Calculated properties

EuCd in Pm3̄m by r2SCAN → magnetization M 0.00 μ_B/atom
CaAs2 in Pnma by r2SCAN → nearest-neighbour As–As distance 2.51 Å, minimum calcium–arsenic bond distance d_min 3.07 Å